Calculated properties

[PBEsol ΔSCF on r2SCAN+rVV10 geometries] bare Ru(0001), surface Ru atom (bonded to 9 Ru, and to O and C of the adsorbate; level with the adsorbate-free surface's top heavy atom; one of 2 alike) beside intact adsorbed RuCpEt(CO)2, coverage 0.99 per nm² (remark: its lab check passed, but had no case like this; at best metastable, as a reacted form is lower): Ru 3d5/2 core-level binding energy relative to E_F (calibrated against one experimental peak) = 279.90 eV, ΔE_B(Ru 3d5/2) relative to the substrate line = -0.09 eV